Computed values

An S atom (bonded to Ta of the surface) of reacted SF4 (split into S (on Ta) and 4 × F (on Ta)) on uncovered, distorted (100) face of TaN in its cubic phase (coverage 0.65 × 10¹⁴ cm⁻²) was studied in RPBE ΔSCF on r²SCAN+rVV10 geometries (remark: its lab check passed, but had no case like this; the thin slab distorts; the surface is metastable, as it has a lower form; the slab is probably too thin, so it may be 0.4 eV off; other products may be lower), where its S 2p3/2 BE (vs. E_F, one-point calibration to experiment) equals 160.82 eV.